Computed values

compound  symmetry  case  functional  remark  gallium-69 contact hyperfine constant [MHz]  b(⁶⁹Ga) (axial hf term, A∥ = a + 2b) [MHz]
wurtzite GaN  P63mc  interstitial Ti, charge +2, spin 1, about C3v symmetry, nucleus: Ga with 4 N at 1.90 to 2.03 Å and 1 Ti at 2.65 Å, 2.65 Å from the atom with the most spin, mean of 3 alike  DD-PBE0 on HSE06 geometries  the isotropic part lacks core polarization  -18.5  -1.02